{"compound": "R-3m Bi2Se3(0001) with a P-3m1 Ge2As2Te5(0001) overlayer", "method": "r2SCAN+rVV10", "ideal work of separation (W_sep) [J/m²]": 0.329, "shortest nearest-neighbor distance across the interface [Å]": 3.74, "interface dipole (ID) [eV]": -0.171}
{"compound": "P-4m2 InGaSb2(112) [zincblende (110)] on P63/mmc AgAlO2(10-10)", "method": "r2SCAN+rVV10", "ideal work of separation (W_sep) [J/m²]": 0.807, "shortest nearest-neighbor distance across the interface [Å]": 1.89, "interface dipole (ID) [eV]": 0.241}
{"compound": "trigonal Mg3Se2S", "space_group": "P-3m1, trigonal", "method": "DFT (r2SCAN)", "theoretical density [g/cc]": 3.73, "energy of cohesion [eV/atom]": 3.71}
{"compound": "Pm-3m Ti3InN(100) with a Fm-3m Al(111) overlayer, fit 3", "method": "r2SCAN+rVV10", "ideal work of separation (W_sep) [J/m²]": 2.60, "shortest nearest-neighbor distance across the interface [Å]": 2.09, "contact potential difference Φ(Al) − Φ(Ti3InN) [eV]": 0.502}
{"compound": "P2_1/m HfS3(001)/Cmc2_1 Al4CO4(110) interface", "method": "r2SCAN+rVV10 with HSE06 band edges", "valence band lineup (HfS3 measured from Al4CO4) [eV]": -0.0243, "conduction band lineup (HfS3 measured from Al4CO4) [eV]": -3.30}
{"compound": "F-43m ZnTe(110) on I-42m Cu2HgSiTe4(103), fit 3", "method": "r2SCAN+rVV10", "ideal work of separation (W_sep) [J/m²]": 0.297, "shortest nearest-neighbor distance across the interface [Å]": 2.41, "interface dipole (ID) [eV]": -0.191}
{"compound": "P4/mbm RbAlF4(001) on P2/c InTaO4(010)", "method": "r2SCAN+rVV10", "ideal work of separation (W_sep) [J/m²]": 0.254, "shortest nearest-neighbor distance across the interface [Å]": 3.00, "interface dipole (ID) [eV]": -0.318}
{"compound": "P3_121 Se(10-10) with a R-3m Y2C(0001) overlayer", "method": "r2SCAN+rVV10", "remark": "this method failed a lab check: work of separation", "ideal work of separation (W_sep) [J/m²]": 3.36}
{"compound": "Fm-3m ZrO2(110) with a Pnma SrCaSi(100) overlayer, fit 2", "method": "r2SCAN+rVV10", "ideal work of separation (W_sep) [J/m²]": 1.42, "shortest nearest-neighbor distance across the interface [Å]": 2.31, "interface dipole (ID) [eV]": -0.117}
{"compound": "P6_3/mmc WSe2(0001) with a Fd-3m Ge(100) overlayer", "method": "r2SCAN+rVV10", "ideal work of separation (W_sep) [J/m²]": 0.394, "shortest nearest-neighbor distance across the interface [Å]": 2.98, "interface dipole (ID) [eV]": 0.116}
{"compound": "P63/mmc AuSn(10-10) on P42/mnm MnO2(100)", "method": "r2SCAN+rVV10 with HSE06 band edges", "remark": "this method failed a lab check: a barrier's change between two metals on one substrate", "n-type SBH [eV]": 0.316, "p-type SBH [eV]": 1.46}
{"compound": "P-42_1c Pd4Se(110) with a Fm-3m Ag(111) overlayer", "method": "r2SCAN+rVV10", "ideal work of separation (W_sep) [J/m²]": 2.60, "shortest nearest-neighbor distance across the interface [Å]": 2.59, "contact potential difference Φ(Ag) − Φ(Pd4Se) [eV]": -0.140}
{"compound": "P4_2/mbc SeO2(100) with a P6_3/mmc AgCoO2(0001) overlayer", "method": "r2SCAN+rVV10", "ideal work of separation (W_sep) [J/m²]": 0.836, "shortest nearest-neighbor distance across the interface [Å]": 2.22, "interface dipole (ID) [eV]": -2.67}
{"compound": "Pm-3m LiTl(111) with a Pbam Ru5Si3(100) overlayer", "method": "r2SCAN+rVV10", "ideal work of separation (W_sep) [J/m²]": 2.52, "shortest nearest-neighbor distance across the interface [Å]": 2.60, "contact potential difference Φ(Ru5Si3) − Φ(LiTl) [eV]": 0.796}
{"compound": "I4/mcm Ir3Si(001) on Fm-3m Cu(110), fit 3", "method": "r2SCAN+rVV10", "ideal work of separation (W_sep) [J/m²]": 3.95, "shortest nearest-neighbor distance across the interface [Å]": 2.37, "contact potential difference Φ(Ir3Si) − Φ(Cu) [eV]": 0.794}
{"compound": "R-3 ZnTiO3(10-14) with a P4/mmm TiAlN2(001) [rock salt (100)] overlayer", "method": "r2SCAN+rVV10", "remark": "this method failed a lab check: work of separation", "ideal work of separation (W_sep) [J/m²]": 2.01}